{"compound": "amorphous multicomponent oxide with In, Ga and Zn cations in a mole ratio of 1:1:2", "system": "In atom (with a share of the trapped electrons; neighbours O at 2.20, 2.21, 2.31, 2.34 and 2.39 Å; nearest metal Zn at 2.95 Å; 2.98 Å from the defect) at interstitial H (charge -1; as a hydroxyl; nearest metals Zn at 2.4 Å, Zn at 2.4 Å, Zn at 2.5 Å, Ga at 2.8 Å and In at 3.0 Å)", "method": "LAK on r2SCAN geometries", "remark": "such values missed their lab check, which had only other elements; a learned potential made the glass; it may ionize in a larger cell; metals trap two of the electrons, and in HSE06 such forms are almost never as stable as charge +1; the sign means little, as η is near 1", "¹¹⁵In quadrupolar coupling constant C_Q [MHz]": -137, "asymmetry η_Q of the quadrupole coupling tensor": 0.87}
{"compound": "gaseous dichloro(methyl)aluminium (AlMeCl2)", "system": "C atom (bonded to 3 H and Al), isolated molecule", "method": "PBEsol ΔSCF on r2SCAN+rVV10 geometries", "remark": "its lab check passed, but lacked some of these elements", "binding energy E_b of the carbon 1s level with respect to the vacuum level on a scale anchored to one measured peak [eV]": 290.47, "C 1s chemical shift referenced to the carbon atom bonded to 4 H in the free CH₄ molecule [eV]": -0.37}
{"compound": "wurtzite AlN", "space_group": "No. 186", "system": "Si_N center, net spin 1 μB at charge 0 and 0 μB at charge -1", "method": "HISS", "remark": "such barriers missed their lab check, and real ones can be far lower", "classical electron capture barrier at charge 0 from the configuration coordinate diagram [eV]": 2.05, "Marcus activation energy for electron capture by the defect in charge state 0 [eV]": 2.03, "Marcus activation energy for hole capture by the defect in charge state -1 [eV]": 2.40}
{"compound": "amorphous Sn-Zn-O (Sn:Zn = 1:2)", "method": "HISS", "remark": "a learned potential made the glass; not checked against measurements; larger cells give narrower gaps", "calculated gap measured between the tail states [eV]": 3.30}
{"compound": "the reaction SiBr2I2* → SiBrI2* + Br* on Si-terminated hexagonal MoSi2(10-11)", "method": "RPBE//rev-vdW-DF2", "remark": "not checked against measurements; the surface itself rearranges", "reaction energy relative to isolated adsorbed species, without coadsorbate interactions [eV]": -0.66}
{"compound": "a 4-atom Ag cluster on Pt(111)", "system": "lowest flat-lying form", "method": "r2SCAN+rVV10", "remark": "the program warned about an electronic state", "smallest Ag-Ag separation within the cluster [Å]": 2.83, "d_min(Pt_surf) [Å]": 2.72, "sum of the Bader charges of the cluster atoms [e]": 0.79, "total Hirshfeld spin moment of the cluster [μ_B]": 0.0, "E_adh (vs. isolated cluster at its as-adsorbed geometry, positive if bound) [eV]": 7.94}
{"compound": "single Sr atom on defective monolayer h-BN (free-standing, single N vacancy)", "method": "r2SCAN+rVV10", "remark": "not checked against measurements", "penetration barrier from above, relative to the landing site [eV]": 6.05, "energy barrier for penetration through the sheet from below, measured from the landing site [eV]": 6.05}
{"compound": "CaRh₂Si₂", "space_group": "No. 139", "system": "r2SCAN structure", "method": "hybrid DFT (HSE06)", "⟨v_F⟩ [×10⁵ m/s]": 8.48}
{"compound": "perovskite SrHfO3", "system": "(111) film at 0% biaxial strain, space group Pnma, pseudocubic axes a ≤ b ≤ c, single domain at 0 K and fixed strain", "method": "r2SCAN+rVV10 with PBEsol's Born charges and ε∞", "remark": "not checked against measurements", "smallest principal component of the static permittivity tensor": 25.5, "intermediate principal static dielectric constant": 28.2, "maximum static dielectric eigenvalue ε_max": 29.4}
{"compound": "W", "space_group": "Im-3m", "system": "Mn on W's site", "method": "PBEsol + defect scattering theory", "remark": "spin-orbit coupling would change it; it's magnetic in only some functionals", "residual resistivity increase per at.% of defects, dilute limit [μΩ cm per at.%]": 3.75}
{"compound": "a-HfO₂ slab with 6.7 surface OH per nm²", "system": "reaction O-H* + Hf(MeCp)2Me(OMe) → O-Hf(MeCp)2(OMe)* + CH4 (Hf(MeCp)2Me(OMe) = methoxo(methyl)bis(methylcyclopentadienyl)hafnium) at a full inhibitor layer of aniline (bound by aniline + OH* → C6H6N* + H2O; 4.2 per nm²), 1.19 nm² cell", "method": "r2SCAN+rVV10", "remark": "not checked against measurements; a surface atom is drawn up, over an unknown barrier; from a constrained structure, not a true saddle; one patch of a glass that a learned potential made", "saddle-point energy relative to the isolated reactants [eV]": 2.92, "reaction barrier from the adsorbed state [eV]": 3.72, "shift of the transition-state energy by the inhibitor, inhibited less uninhibited surface, each at its best site [eV]": 3.54}
{"compound": "Au", "space_group": "No. 225", "system": "free-standing (111) nanofilm (thickness 0.71 nm), 3 atomic layers", "method": "DFT (r2SCAN)", "remark": "this method missed its lab check on elements' work functions", "Φ [eV]": 5.27}
{"compound": "gas-phase reaction W(tBu)F5 → WF5 + tBu", "method": "a collision-limit estimate on ωB97M-V//PBE0-D3(BJ)", "remark": "not checked against measurements", "upper-limit estimate of log10(k_∞ / s⁻¹) at T = 200 °C": 3.3, "upper-limit estimate of log10(k_∞ / s⁻¹) at T = 300 °C": 6.3, "upper-limit estimate of log10(k_∞ / s⁻¹) at T = 400 °C": 8.5}
{"compound": "decomposition of adsorbed Mo(acac)2 to adsorbed Mo(acac) and adsorbed acetylacetonate on Mo(321)", "system": "acac: acetylacetonate", "method": "RPBE//rev-vdW-DF2", "remark": "this method puts whole depositions too far uphill", "reaction energy relative to isolated adsorbed species, without coadsorbate interactions [eV]": -1.13}
{"compound": "NH₂* ⟶ NH* + H* at the Si-terminated (011) facet of PtSi (lattice constants b < a < c)", "method": "r2SCAN+rVV10//rev-vdW-DF2", "remark": "the same calculation in rev-vdW-DF2 missed its lab check", "E_TS − E_IS, with the adsorbed reactant as initial state [eV]": 2.00}
{"compound": "SrTiO₃ perovskite", "system": "(001) film at -2% biaxial strain, space group I4cm, pseudocubic axes a ≤ b, single domain at 0 K and fixed strain", "method": "DFT (PBEsol)", "remark": "the same calculation in r2SCAN+rVV10 missed its lab check; the cell is polar, so this may be a frozen ferroelectric's response; omits the quantum motion that keeps real SrTiO3 non-polar", "secant permittivity along the film normal between ±1 MV/cm": 58.7, "out-of-plane induced polarization at 1 MV/cm (stiffer sense) [μC cm⁻²]": 4.19, "out-of-plane energy storage density at 1 MV/cm (stiffer polarity) [J/cm³]": 2.01}
{"compound": "GaAl₇N₈", "space_group": "No. 8", "system": "Cl_N center, an ordered alloy, on the 4b site with 3 Al + 1 Ga neighbours at a mean 1.90 Å, in the growth that favours it most, with chemical potentials relative to the elements of -1.82 eV for Cl and -1.3 eV for N", "method": "r2SCAN with HSE06 band edges", "remark": "not converged with the cell's size; not checked against measurements", "ΔE_f(q = +1) with the Fermi energy at the VBM [eV]": 2.86, "ΔE_f(q = -1) with the Fermi energy at the VBM [eV]": 13.12}
{"compound": "HfO₂/Si(001) interface", "system": "Hf atom (bonded to 5 O at 1.97 to 2.21 Å and 1 Sb at 3.34 Å; bonded to the added Sb; 2.4 Å into the amorphous HfO2 from the interface) at a Si dangling bond (backed by three Si) with Sb in place of the Si (charge 0; 0.3 Å into the Si from the interface) in a stack", "method": "r2SCAN ΔSCF on HSE06 geometries", "remark": "atoms' shifts narrowly missed their lab check; one small model of the interface; the frozen core made Hf's shifts 21% too large in test molecules", "Hf 4f BE shift (reference: mean peak position inside the amorphous HfO₂, defect absent) [eV]": 0.01}
{"compound": "the gas-phase dissociative ionization e⁻ + GeH2(OH)2 → GeH(OH)2⁺ + H + 2 e⁻", "method": "ωB97M-V//ωB97X-D3(BJ)", "remark": "not checked against measurements", "thermochemical threshold at 0 K [eV]": 10.91}
{"compound": "amorphous multicomponent oxide with In, Ga and Zn cations in a mole ratio of 3:1:2", "system": "H atom (neighbours Zn at 1.69 Å (which has 3 O), Zn at 1.96 Å (4 O); nearest O at 2.34 and 2.52 Å) with the most spin in its sphere at an O vacancy holding two H (charge +1; as two H on metals; the missing O was bonded to 2 In, 1 Ga and 1 Zn; nearest metals In at 2.1 Å, In at 2.1 Å, Ga at 2.3 Å, Zn at 2.8 Å and Ga at 3.3 Å)", "method": "DFT (r2SCAN)", "remark": "a learned potential made the glass; this form is never the stable one in HSE06", "atomic s spin population ρ_s in the PAW sphere [electrons]": 0.212}
{"compound": "V_O in a-In-Ga-Zn-O (In:Ga:Zn = 1:2:1)", "system": "171-atom sample no. 6, Fermi level at the conduction band minimum, against ½O2", "method": "DFT (r2SCAN)", "remark": "a learned potential made the glass; not checked against measurements", "formation energy of the most stable site plus percolation barrier for migration, charge +2 [eV]": 3.35}
{"compound": "bare α-Al2O3(0001)", "system": "recoil ejection of Al from the surface, kick along the outward normal to the Al atom, which has 3 Al-O bonds to the surface and is outermost, 1.37 nm² cell at 0 K", "method": "DFT (r2SCAN)", "mean length of its Al-O bonds to the surface (before the kick) [Å]": 1.69, "q_Bader of the kicked Al (before the kick) [e]": 2.44, "pre-recoil average Bader net charge of the oxygen atoms bonded to it [e]": -1.64}
{"compound": "gaseous Fe(iPr-amd)", "system": "name: (N,N'-diisopropylacetamidinato)iron", "method": "PBE0-D3(BJ)//ωB97X-D3(BJ)", "remark": "not checked against measurements; a ground state's spin is unsure", "vertical ionization energy [eV]": 5.97, "IE_ad [eV]": 5.67, "vertical first electron affinity [eV]": 0.25, "adiabatic electron affinity (AEA) [eV]": 0.38}
{"compound": "amorphous In-Ga-Zn oxide (In:Ga:Zn = 2:2:1)", "system": "O atom (bonded to 2 In, 1 Ga and 1 Zn; 3.64 Å from the defect) at interstitial H (charge +1; as a hydroxyl; nearest metals In at 2.5 Å, In at 2.7 Å, In at 2.7 Å, In at 2.7 Å and Zn at 2.7 Å)", "method": "LAK on r2SCAN geometries", "remark": "such values missed their lab check; a learned potential made the glass; includes a lasting rearrangement of the glass", "nuclear quadrupole coupling constant C_Q of ¹⁷O [MHz]": -1.47}